With r²SCAN+rVV10, we obtain for F-43m BP(110) on P-3m1 SrMg2As2(0001), fit 2 a work per unit area to separate the interface into two free surfaces of 0.521 J m⁻², a shortest distance across the interface of 2.73 Å and an interfacial dipole shift of 0.872 eV.

Calculations on P-3m1 BaMg2Sb2(0001) on P-4m2 AlInAs2(100) [zincblende (110)] with r²SCAN+rVV10 yield a work per unit area to separate the interface into two free surfaces of 0.757 J m⁻², a shortest distance across the interface of 2.56 Å and an interfacial dipole shift of -0.906 eV.

Calculations on P63mc CdS(10-10) on P4/nmm BaHBr(101) with r²SCAN+rVV10 yield a work per unit area to separate the interface into two free surfaces of 0.428 J m⁻², a shortest distance across the interface of 1.87 Å and an interfacial dipole shift of 0.875 eV.

Calculations on I-42d MgGeAs2(100) on P63/mmc Sc2O2S(0001) with r²SCAN+rVV10 yield a work per unit area to separate the interface into two free surfaces of 0.654 J m⁻², a shortest distance across the interface of 1.91 Å and an interfacial dipole shift of 0.350 eV.